formula, space group, theory, result
PrAuSb2, P4/nmm, r2SCAN+rVV10, "resistivity × MFP, worst axis 68.4 ×10⁻¹⁶ Ω m²"
BaMg2InSn, P4/nmm, DFT (r2SCAN), "resistivity × MFP, worst axis 173 ×10⁻¹⁶ Ω m²"
Ti3Ni12Si, P4/mmm, DFT (r2SCAN), "resistivity × MFP, worst axis 162 ×10⁻¹⁶ Ω m²"
Ba12Pt2Ag5, C2/m, DFT (r2SCAN), "resistivity × MFP, worst axis 62.5 ×10⁻¹⁶ Ω m²"
Y7Rh20B14, Fmmm, DFT (r2SCAN), "resistivity × MFP, worst axis 26.6 ×10⁻¹⁶ Ω m²"
In4Sn3, P2_1/m, DFT (r2SCAN), "resistivity × MFP, worst axis 13.6 ×10⁻¹⁶ Ω m²"
IrPt2Zn6, C2/m, DFT (r2SCAN), "resistivity × MFP, worst axis 18.2 ×10⁻¹⁶ Ω m²"
CaMg14Ga, Amm2, DFT (r2SCAN), "resistivity × MFP, worst axis 18.7 ×10⁻¹⁶ Ω m²"
FeNi4Zn5, P4/mmm, DFT (r2SCAN), "resistivity × MFP, worst axis 13.3 ×10⁻¹⁶ Ω m²"
TaRuRhGe, I-4m2, DFT (r2SCAN), "resistivity × MFP, worst axis 59.8 ×10⁻¹⁶ Ω m²"
Sc2Ni2Rh4P, I4/mmm, DFT (r2SCAN), "resistivity × MFP, worst axis 21.8 ×10⁻¹⁶ Ω m²; spin polarization of the current -13 %"
Y3ZnAl2, P-3m1, DFT (r2SCAN), "resistivity × MFP, worst axis 23.8 ×10⁻¹⁶ Ω m²"
MoRu3, Pmm2, DFT (r2SCAN), "resistivity × MFP, worst axis 7.84 ×10⁻¹⁶ Ω m²"
Nb2Pd3, I4/mmm, DFT (r2SCAN), "resistivity × MFP, worst axis 15.3 ×10⁻¹⁶ Ω m²"
MgIrAs, Pnma, DFT (r2SCAN), "resistivity × MFP, worst axis 34.0 ×10⁻¹⁶ Ω m²"
Cu5Ga2Al, I4/mmm, DFT (r2SCAN), "resistivity × MFP, worst axis 10.2 ×10⁻¹⁶ Ω m²"